Calculated properties

Q: What does r2SCAN+rVV10 give for Cs5SiP3 (Pnma)?
A: The incompressibility is 19 GPa.

Q: What does DFT-r2SCAN give for RaGeTeO6 (P-6c2)?
A: The Ge 4s orbital occupancy per atom is 0.6, the germanium 4s band centre (filled states only, valence band top at zero) is -7.08 eV, the Ge 4p orbital occupancy per atom is 0.9, the germanium 4p band centre (filled states only, valence band top at zero) is -3.98 eV, the Te 5s orbital occupancy per atom is 0.7 and the tellurium 5s band centre (filled states only, valence band top at zero) is -9.16 eV.

Task: estimate the r2SCAN+rVV10 shifted to the HSE06 gap result for RbNaAg2Cl4 (I222).
Answer: refractive index in the long-wavelength limit 1.79, optical permittivity ε_opt 3.19, n(589 nm) 1.83, birefringence in the long-wavelength limit 0.079, birefringence value (Δn) at λ = 589 nm 0.084 and Abbe value 25

Q: What does r2SCAN+rVV10 give for RbTl2ClF2 (P21/m)?
A: The electron effective mass along b is 0.56 m_0, the electron effective mass m_e* at 14° to [101̄] is 0.86 m_0 and the electron effective mass m_e* at 12° to [101] is 1.7 m_0.

Q: What does r2SCAN+rVV10 give for CsLiTl2Br8 (R32)?
A: The effective mass of electrons in the (001) plane is 0.51 m_0 and the electron effective mass along the c axis is 1.0 m_0.

Task: estimate the DFT-r2SCAN result for La₂Ni₃AlSn₄ (P4̄m2, No. 115).
Answer: C_abs/V of a small sphere in water (400–700 nm) 15 μm²/μm³ and C_abs/V of a small sphere in water (700–1350 nm) 6.8 μm²/μm³

Task: estimate the DFT-r2SCAN result for Ca8AsP5 (I-4).
Answer: imaginary part of the dielectric constant due to interband transitions at 3 eV 7.8 and imaginary part of the dielectric constant due to interband transitions at 5 eV 8.1

Task: estimate the DFT-r2SCAN result for Lu₃Cu₄Si₄ (Immm, No. 71).
Answer: imaginary part of the dielectric constant due to interband transitions at 0.5 eV 41, imaginary part of the dielectric constant due to interband transitions at 0.75 eV 20, imaginary part of the dielectric constant due to interband transitions at 1 eV 17, imaginary part of the dielectric constant due to interband transitions at 1.25 eV 15, imaginary part of the dielectric constant due to interband transitions at 1.5 eV 15 and imaginary part of the dielectric constant due to interband transitions at 2 eV 21

Task: estimate the r2SCAN+U result for Li₃Cu₄CrO₈ (C2/m, No. 12).
Answer: spontaneous magnetization 0.24 T and spin polarization of the density of states at the Fermi level 100 %

Task: estimate the DFT-r2SCAN result for Na₂ZnV₂O₇ (P4̄2₁m, No. 113).
Answer: principal EFG component V_zz at the Na site -0.82 ×10²¹ V/m², EFG asymmetry parameter η at the Na site 0.67, absolute value of eQV_zz/h at the sodium nucleus 2.06 MHz, highest nuclear quadrupole resonance frequency of sodium 1.11 MHz, principal EFG component V_zz at the Zn site 2.20 ×10²¹ V/m² and EFG asymmetry parameter η at the Zn site 0.00

Q: What does DFT-r2SCAN give for Ba₇Cl₂F₁₂ (P6̄, No. 174)?
A: The bandgap pressure coefficient α_P is 19.2 meV/GPa, the calculated volumetric deformation potential of the energy gap is -1.12 eV, the calculated dE_g^dir/d ln V is -1.12 eV and the bulk modulus is 58.2 GPa.

Task: estimate the r2SCAN+rVV10 result for BiSnSe (Cm, No. 8).
Answer: Fermi-level DOS including spin-orbit effects 0.02 per eV per atom

Task: estimate the DFT-r2SCAN result for K₂TlAl₃F₁₂ (R3̄m, No. 166).
Answer: energy separation ΔE to the next valence band 1.96 eV

Task: estimate the DFT-r2SCAN result for ScTiGa₂ (P4/mmm, No. 123).
Answer: spectral reflectance R(λ) at 450 nm 49 %, spectral reflectance R(λ) at 550 nm 46 %, spectral reflectance R(λ) at 633 nm 47 % and spectral reflectance R(λ) at 650 nm 49 %

Task: estimate the DFT-r2SCAN result for SrMgNi2In4 (Amm2).
Answer: principal EFG component V_zz at the Sr site 4.01 ×10²¹ V/m², EFG asymmetry parameter η at the Sr site 0.06, absolute value of eQV_zz/h at the strontium nucleus 29.6 MHz, highest nuclear quadrupole resonance frequency of strontium 4.93 MHz, principal EFG component V_zz at the Mg site -1.27 ×10²¹ V/m² and EFG asymmetry parameter η at the Mg site 0.68

Task: estimate the r2SCAN+U result for AuNp(PO₄)₂ (P1̄, No. 2).
Answer: P 3p orbital occupancy per atom 1.0, phosphorus 3p band centre (filled states only, valence band top at zero) -6.21 eV, O 2p orbital occupancy per atom 4.8 and oxygen 2p band centre (filled states only, valence band top at zero) -4.02 eV

Task: estimate the DFT-r2SCAN result for CrNi5Zn4 (P4/mmm) (remark: metallic, and in good metals electrons carry most of the heat).
Answer: bulk modulus divided by modulus of rigidity 2.17, longitudinal speed of sound 5.59 km/s, transverse sound velocity 2.99 km/s, average sound velocity 3.33 km/s, Debye temp. 438 K and κ_ph,min 1.3 W/(m·K)

Task: estimate the r2SCAN+rVV10 shifted to the HSE06 gap result for potassium pentasulfide (P2₁2₁2₁, No. 19).
Answer: n_a(589 nm) 2.35, index of refraction for b-polarized light (589 nm) 2.24 and refractive index at 589 nm for light polarized along c 2.25

Task: estimate the DFT-r2SCAN result for La₂RuPt (P4/mmm, No. 123).
Answer: mean Bader effective charge Q_B of La 1.37 e, mean Bader effective charge Q_B of Ru -1.34 e and mean Bader effective charge Q_B of Pt -1.39 e

Q: What does DFT-r2SCAN give for CuMgVO₄ (Cmcm, No. 63)?
A: The electron effective mass along the c axis is 3.0 m_0, the effective mass of electrons along the crystallographic a axis is 8.8 m_0 and the electron effective mass along b is 17 m_0.

Q: What does r2SCAN+rVV10 give for Au₄Sb₂Te₃ (C2/m, No. 12)?
A: The DOS at the Fermi level is 0.45 per eV per atom.

Q: What does r2SCAN+U give for Ag3CoBr2Cl6 (P-1)?
A: The E_form is -0.57 eV per atom.

Task: estimate the DFT-r2SCAN result for Cs₅Au₄F (I4, No. 79).
Answer: Cs 5p orbital occupancy per atom 6.0, cesium 5p band centre (filled states only, valence band top at zero) -7.78 eV, Au 5d orbital occupancy per atom 10, gold 5d band centre (filled states only, valence band top at zero) -1.40 eV, F 2p orbital occupancy per atom 5.8 and fluorine 2p band centre (filled states only, valence band top at zero) -2.44 eV

Task: estimate the DFT-r2SCAN result for Y₄P₃S (I4/mmm, No. 139).
Answer: imaginary part of the dielectric constant due to interband transitions at 0.5 eV 5.3, imaginary part of the dielectric constant due to interband transitions at 0.75 eV 1.4, imaginary part of the dielectric constant due to interband transitions at 1 eV 0.58, imaginary part of the dielectric constant due to interband transitions at 1.25 eV 0.36, imaginary part of the dielectric constant due to interband transitions at 1.5 eV 0.59 and imaginary part of the dielectric constant due to interband transitions at 2 eV 4.7

Q: What does r2SCAN+U give for BiCo2O6 (P-31m)?
A: The size of the spin moment per cobalt atom with spin-orbit interaction included is 0.19 μB and the total m_s (with SOC) is 1.00 μB per formula unit.

Task: estimate the DFT-r2SCAN result for tetrafluorophosphorane (P2₁/c, No. 14).
Answer: r2SCAN band gap without spin-orbit coupling 8.26 eV

Task: estimate the r2SCAN shifted to the HSE06 gap result for Rb3Na(TeO3)2 (P-3m1).
Answer: refractive index in the long-wavelength limit 1.73, optical permittivity ε_opt 2.99, n(589 nm) 1.77, birefringence in the long-wavelength limit 0.092, birefringence value (Δn) at λ = 589 nm 0.106 and Abbe value 27

Task: estimate the DFT-r2SCAN result for MoCoIr₂ (Cmcm, No. 63).
Answer: net magnetic moment μ 0.00 μB per atom

Q: What does DFT-r2SCAN give for Nb₅RhIr₄ (P4/mmm, No. 123)?
A: The Nb 4d orbital occupancy per atom is 4.2, the occupied Nb 4d band center relative to the Fermi level is -2.67 eV, the Rh 4d orbital occupancy per atom is 8.2, the occupied Rh 4d band center relative to the Fermi level is -2.91 eV, the Ir 5d orbital occupancy per atom is 7.9 and the occupied Ir 5d band center relative to the Fermi level is -3.25 eV.

Q: What does DFT-r2SCAN give for Sr₅Mg₄Ga₄ (I4/m, No. 87)?
A: The principal EFG component V_zz at the Mg site is 1.19 ×10²¹ V/m², the EFG asymmetry parameter η at the Mg site is 0.00, the absolute value of eQV_zz/h at the magnesium nucleus is 5.72 MHz and the highest nuclear quadrupole resonance frequency of magnesium is 1.72 MHz.

Q: What does DFT-r2SCAN give for MgMnGa (P21/m)?
A: The d_NN(Mn–Ga) is 2.64 Å and the d_NN(Mg–Ga) is 2.82 Å.

Q: What does DFT-r2SCAN give for La8RuAl2 (C2/m)?
A: The shear modulus is 17.5 GPa, the Young's modulus E is 46.0 GPa, the Poisson ratio is 0.32, the theoretical density is 6.29 g/cm^3, the bulk modulus is 41.6 GPa and the Ranganathan–Ostoja-Starzewski anisotropy index is 0.55.